We ran GLLB-SC on MgZnSnGeN$_{4}$ in P1, #1 and found that its harmonic average of the effective mass of holes over crystal directions is 0.523 m_e.